With r2SCAN+rVV10, we obtain for Pca2₁ ZrO2 with an uncompensated oxygen-vacancy concentration of 1.56% of the O sublattice (+2% biaxially strained (001) film, modeled with a cell of Zr32O63) an average AIM (Bader) charge of Zr of 2.65 e and an average AIM (Bader) charge of O of -1.35 e.
Calculations on the reaction O-H* + TiCl4 → O-TiCl3* + HCl (first ligand exchange) on hydroxylated monoclinic HfO2(-111), with 2.3 terminal OH and 2.3 bridging OH per nm² (1.31 nm² cell) with transition-state theory on HSE06-D3(BJ)//r2SCAN+rVV10 (remark: r2SCAN+rVV10 missed its lab check on barriers; a lower path may exist) yield a log₁₀ of the first-order rate constant for reaction from the adsorbed state, in s⁻¹, at 100 °C of 7.9, a log₁₀ of the first-order rate constant for reaction from the adsorbed state, in s⁻¹, at 200 °C of 8.8, a log₁₀ of the first-order rate constant for reaction from the adsorbed state, in s⁻¹, at 300 °C of 9.3 and a log₁₀ of the first-order rate constant for reaction from the adsorbed state, in s⁻¹, at 400 °C of 9.7.
Calculations on the reaction SiH2* → SiH* + H* (decomposition of an adsorbed fragment; the group's H moves to a surface Si atom that is bonded to its site) bridging neighbouring atoms of two dimers in one row (Si and Si) on otherwise clean Si(001) surface in its 2×1 reconstruction under −3.0% in-plane strain (lateral cell area of 2.22 nm²) with r2SCAN+rVV10 (remark: not checked against measurements; a state with two lone dangling bonds may have a lower, spin-polarized form; its electronic state is in doubt) yield a ΔE_rxn of 0.08 eV.
With PBEsol + a wind-force scattering model, we obtain for the impurity-diffusion jump of one magnesium atom into a neighboring silver vacancy in silver in No. 225 (d = 2.9 Å, Δ(x, y, z) = (0, 0.5, 0.5) in fractional coordinates) (remark: the same calculation in r2SCAN missed its lab check) an electron-wind coefficient K = Z*_wind ρ for current along the jump (negative for a push along the electron flow) of -36 μΩ cm.
Calculations on N on O's site in free-standing monolayer BiOCl with hybrid DFT (HSE06) (remark: not checked against measurements) yield a formation energy when neutral (from N2 gas and O2 gas) of 5.04 eV.
With DD-r2SCAN, we obtain for Mo on Zr's site in monoclinic ZrO2 in P21/c (net spin 2 μB at charge 0 and 3 μB at charge -1) (remark: such barriers missed their lab check, and real ones can be far lower) a nonradiative electron capture barrier in the Marcus approximation, charge state 0 before capture of 0.04 eV.
Calculations on Al8Mo3 in No. 12 ((110) single crystal, transport along [1-10], fully diffuse surface scattering (p = 0)) with r2SCAN + a Boltzmann size-effect model (remark: not checked against measurements; its bulk resistivity comes from a calculation that missed its lab check; it has a gap in HSE06, so may be no metal) yield a resistivity of a 5 nm wide square wire at 295 K of 1090 μΩ cm, a resistivity of a 10 nm wide square wire at 295 K of 682 μΩ cm and a resistivity of a 20 nm wide square wire at 295 K of 460 μΩ cm.
Calculations on a C atom (bonded to H, 2 C and Hf, and to Ru of the surface; one of 5 alike) of intact adsorbed HfCp2Me2 on clean (0001) surface of ruthenium (θ = 0.99 nm⁻²) with RPBE ΔSCF on r2SCAN+rVV10 geometries (remark: not checked against measurements; at best metastable, as a reacted form is lower) yield a core-level C 1s binding-energy shift (relative to C bonded to H, 2 C and Hf in gaseous HfCp2Me2, after adding the adsorbate-free surface's work function) of -0.36 eV.
With B3LYP-D4/C-PCM, we obtain for the third saddle point along the reaction coordinate for Ge–O cleavage by HF2⁻ in water (GeO2 modeled as a GeCl3-OGeH3 cluster) (3 further explicit waters, etchant at 1 mol/L, associative path; at this point: 2 H transfers) a d(Ge–O) for the bond to the leaving group of 1.891 Å and a magnitude of the unstable-mode frequency of 603 1/cm.
With DFT (r2SCAN), we obtain for ZrO2 (polar orthorhombic Pca2₁) doped with Cd on 3.12% of the cation sublattice and charge-balanced by vacancies on 1.56% of O sites (no applied stress, one quasirandom Zr31CdO63 supercell, single-domain homogeneous reversal, Pbcm-mediated, O crossing from one side of the cation planes to the other) (remark: not checked against measurements) an energy barrier to polarisation reversal, ΔE_b of 141.3 meV per formula unit, an energy difference between the reversed and initial states at fixed dopant positions of 0.0 meV per formula unit and a P_s along c (ΔP/2) of 66.0 μC/cm2.
With ωB97M-V//ωB97X-D3(BJ), we obtain for the gas-phase fragmentation [SiF(OSiH3)]⁺ → [SiF]⁺ + SiH3O (remark: not checked against measurements) an energy of dissociation at 0 K of 3.33 eV.
With HSE06 on r2SCAN geometries, we obtain for an O atom (bonded to 3 In; 3.29 Å from the defect) at interstitial H (charge -1; as H on metal; nearest metals Ga at 1.5 Å, Ga at 2.6 Å, Ga at 2.9 Å, In at 2.9 Å and In at 3.3 Å) in amorphous In-Ga mixed oxide with a molar In-to-Ga ratio of 2:1 (remark: such values missed their lab check; a learned potential made the glass; usually not the lowest form at this charge; includes a lasting rearrangement of the glass) a ¹⁷O quadrupole coupling constant (C_Q) of 3.90 MHz.